DFT results

When a sheet of HfTiS2Se2 in P2/m (1 layer) is calculated with r2SCAN+D3(BJ), the electron affinity χ is 5.58 eV.

When the (100) surface of KAuO2 in Cmcm (6.5 Å film) is calculated with DFT (r2SCAN), the electron affinity χ is 2.98 eV.

We ran r2SCAN+D4 on a nanosheet of monoclinic copper sulfate in P21/m (1 layer) (remark: not the ground state) and found that its electron affinity χ is 6.51 eV.

We ran HSE12s on monoclinic PbCO2Cl (1 1 0) in C2/m (4.1 Å film) and found that its electron affinity χ is 3.22 eV.

We ran HISS on the (010) surface of KAsF6 in C2/m (3.8 Å film) and found that its electron affinity χ is 2.15 eV.

When the (11-20) surface of Cd4HgS2Se3 in R3m (6.4 Å film) is calculated with DFT-PBEsol, the electron affinity χ is 4.26 eV.

When orthorhombic KLiCu2Cl4 (0 0 1) in I222 (12.0 Å film) is calculated with hybrid DFT (HSE06), the electron affinity χ is 2.43 eV.

We ran DFT (r2SCAN) on rhombohedral CuGePS (11-20) in R3m (7.5 Å film) and found that its electron affinity χ is 4.72 eV.

When a (11-20) film of PbSnTe2 (about 9 Å thick ({110} on the underlying cubic axes), with S for the outermost Te) is calculated with N12, the electron affinity χ is 3.32 eV.

When the (001) surface of Tl6SePo2 in C2/m (8.2 Å film) is calculated with hybrid DFT (HSE06), the electron affinity χ is 3.96 eV.

When a nanosheet of trigonal Li2PdI6 in P-31m (1 layer) is calculated with r2SCAN+D3(BJ), the electron affinity χ is 5.47 eV.

When trigonal BaMnPtO6 (11-20) in P312 (10.2 Å film) is calculated with HISS, the electron affinity χ is 5.55 eV.

When a neutral sulfur monovacancy (V_S) (next to 1 S) in a sheet of AsS2 (30-atom cell) is calculated with DFT (r2SCAN), the electron affinity χ is 3.79 eV.

We ran DFT-PBEsol on tetragonal sodium tetrathiotantalate (1 0 0) in I-42m (15.4 Å film) and found that its electron affinity χ is 3.61 eV.

We ran DFT (r2SCAN) on monoclinic Mn2TiS4 (0 1 0) in C2/m (4.9 Å film) (remark: doubtful) and found that its electron affinity χ is 5.35 eV.

When monoclinic TiGa2F8 (0 1 0) in C2/m (3.4 Å film) is calculated with HISS+SOC, the electron affinity χ is 5.14 eV.

As measured, In2O3 (Ia-3) has an electron affinity of 4.5 eV. We ran TM on rhombohedral indium oxide (11-20) in R-3 (11.1 Å film) and found that its electron affinity χ is 5.58 eV.

When orthorhombic CsTlCu2Cl4 (0 1 0) in I222 (7.9 Å film) is calculated with DFT (r2SCAN), the electron affinity χ is 2.34 eV.

When tetragonal RbMgAgTe2 (1 0 0) in I-4m2 (13.4 Å film) is calculated with hybrid DFT (HSE06), the electron affinity χ is 2.57 eV.

We ran rVV10 on a nanosheet of rhombohedral CaTlTeI in R3m (2 layers) (remark: doubtful) and found that its electron affinity χ is 5.46 eV.

When cubic zinc polonide (1 1 0) in F-43m (6.7 Å film) is calculated with HISS, the electron affinity χ is 3.47 eV.

We ran TASK on rhombohedral LiSnS2 (10-10) in R-3m (4.3 Å film) (remark: doubtful: a label or description may not fit the structure that was computed) and found that its electron affinity χ is 4.15 eV.

We ran DFT-PBEsol on rhombohedral strontium digermanide (11-20) in R-3m (8.2 Å film) and found that its electron affinity χ is 3.29 eV.

When trigonal CaTlSbCl6 (11-20) in P312 (10.5 Å film) is calculated with HSEsol, the electron affinity χ is 3.36 eV.